formula	space group	case	method	remark	result
amorphous InGaZnO4 (cooled at 3 K/ps)	-	O atom (bonded to 2 Ga and 1 Zn; 3.73 Å from the defect) at interstitial H (charge -1; as H on metal; nearest metals In at 1.8 Å, Ga at 1.9 Å, Ga at 2.5 Å, Ga at 2.8 Å and In at 3.8 Å)	r²SCAN	such values missed their lab check; a learned potential made the glass; usually not the lowest form at this charge; includes a lasting rearrangement of the glass	oxygen-17 quadrupolar coupling C_Q 3.14 MHz; asymmetry ηQ of the quadrupole coupling tensor 0.77
the gas-phase dissociative ionization e⁻ + TiCpBr → TiCp + Br⁺ + 2 e⁻	-	-	B2GP-PLYP-D3(BJ)//ωB97X-D3(BJ)	not checked against measurements; a ground state's spin is unsure	Eth (thermochemical, 0 K) 16.57 eV
methyl-terminated amorphous SiO₂ with residual OH (2.8 Si-CH₃ and 1.4 OH per nm²), a model of SiOCH	-	reaction O-H* + AlH3(NMe3) → O-AlH2(NMe3)* + H2 (AlH3(NMe3) = trihydrido(trimethylamine)aluminium), 1.45 nm² surface unit cell, gas-phase pressure of 10 Pa	transition-state theory on ωB97M-V//r²SCAN+rVV10	r2SCAN+rVV10 missed its lab check on sticking probabilities; one patch of a glass that a learned potential made; the slab may have a lower form	Arrhenius parameter Ea for the rate constant from the adsorbed state at 250 °C 0.51 eV; common logarithm of the forward reaction rate coefficient (per second, from the adsorbed state) at 250 °C 6.8; common logarithm of the rate coefficient for the reverse process (per second) at 250 °C -7.2; log10 of the reactive sticking coefficient at 250 °C -3.1
amorphous multicomponent oxide with In, Ga and Zn cations in a mole ratio of 1:3:6	-	O atom (bonded to 1 In, 1 Ga and 1 Zn; 3.39 Å from the defect) at interstitial H (charge -1; as H on metal; nearest metals Ga at 1.7 Å, Zn at 1.8 Å, Ga at 2.2 Å, Ga at 2.6 Å and In at 3.5 Å)	LAK on r²SCAN geometries	such values missed their lab check; a learned potential made the glass; usually not the lowest form at this charge	oxygen-17 quadrupolar coupling C_Q 4.16 MHz
Al(HP₂O₇)(OH)(H₂O)₃⁻ (aq)	-	octahedral, singlet, ligand bound by 2 phosphoryl O, protonated at phosphoryl O; ligand, in any protonation state: pyrophosphate	ωB97M-V/SMD//B3LYP-D4 with 12 explicit outer waters	-	net IAO charge on the outer-sphere waters -0.17 e
GeAsSe	Pnna	Br on the Se site, atoms exchanged with reservoirs of the pure elements	r²SCAN+rVV10 with HSE06 band edges	not checked against measurements	midgap formation energy 0.57 eV; preferred defect charge q with the electron chemical potential at mid-gap 1 e
Mo-on-Mo(110) thermal ALD (Mo(C5H5)2H2 → O₂ → CH₃OH)	-	doses: 10 Pa for 2 s then 100 Pa for 10 s then 100 Pa for 10 s, with 5 s purges	a mean-field microkinetic model on rev-vdW-DF2 (worse than guessing on published processes)	this model missed its lab check; the model has no sink for the precursor's carbon, so any that stays limits growth; saturation is unsure, as dense layers rebuild the surface; self-limited growth	net Mo loading per cycle at T = 200 °C 0.83 atoms/nm²; net Mo loading per cycle at T = 300 °C 0.18 atoms/nm²; net Mo loading per cycle at T = 400 °C 0.17 atoms/nm²
PtAg3	Pm-3m	-	r²SCAN + Boltzmann transport with electron-phonon scattering	this method missed its lab check on Hall coefficients for a constant mean free path	ordinary Hall effect (OHE) coefficient at 295 K (weak field, negative for electrons) -0.827 ×10⁻¹⁰ m³/C; 295 K carrier Hall mobility (phonon scattering only) 32 cm²/Vs
a single In adatom on Ru(0001)	-	unreacted with the surface	RPBE	the same calculation in r2SCAN+rVV10 missed its lab check	energy released on adsorbing a free atom from vacuum (positive if exothermic) 2.70 eV
reaction cyclo[CH2CHCHCHCHCH]* → C6H6* + H* on N/Ti-terminated TiN(100)	-	-	rev-vdW-DF2	-	C–H distance in the transition state, breaking bond 1.69 Å; ν_imag of the transition state (magnitude, slab frozen) 630 cm^-1; net atomic Bader charges summed over the adsorbate in the transition state -0.53 e; zero-point energy contribution to the forward activation barrier -0.12 eV
hydroxylated α-Al2O3(0001), with 15.3 bridging OH per nm²	-	N atom (in NH2; bonded to 2 H, and to O of the surface; accepting an H bond from O) of reacted NH (turned into NH2 (with H from the slab, on O)), coverage 0.73 per nm²	r²SCAN ΔSCF on r²SCAN+rVV10 geometries	not checked against measurements; other products may be lower	N 1s binding energy shift relative to N bonded to 3 H in gas-phase NH₃ -0.99 eV; initial-state part of BE(N 1s) − BE(1s of N bonded to 3 H in NH₃ gas) 1.04 eV; final-state relaxation contribution to the N 1s chemical shift from nitrogen bonded to 3 hydrogen atoms in the free NH₃ molecule -2.03 eV
HfSiO4	I41/amd	P on Si's site next to interstitial H, charge 0, Cs symmetry, local vibrational mode: the 5th highest of 6, in a phonon gap	r²SCAN	-	fraction of the mode's kinetic energy localized on the defect's P atom 0.34; fraction of the mode's kinetic energy on an O atom 1.61 Å from the defect's P (larger fraction of 2 such atoms) 0.19; kinetic energy distribution (KED) fraction for the more weakly contributing of 2 O atoms located 1.61 Å from the defect P 0.18; fraction of the mode's kinetic energy localized on the defect's H atom 0.05; angle of the mode eigenvector to the crystallographic c axis at the defect's phosphorus atom 90 degrees